HSE06 on r2SCAN geometries gives a hydroxyl's H at an O vacancy holding two H (charge +2) in amorphous 1:3:6 indium-gallium-zinc oxide (remark: such values missed their lab check, which had only other elements; a learned potential made the glass; some sites aren't minima in HSE06; some sites include a lasting rearrangement of the glass) a mean magnitude of the ²H quadrupolar coupling constant C_Q over 4 sites of 0.252 MHz, a ²H C_Q magnitude (min. of 4 sites) of 0.224 MHz, an unsigned quadrupolar coupling C_Q of the ²H nucleus, greatest value among 4 sites of 0.286 MHz and a 1σ spread in the magnitude of C_Q(²H) across 4 sites of 0.031 MHz.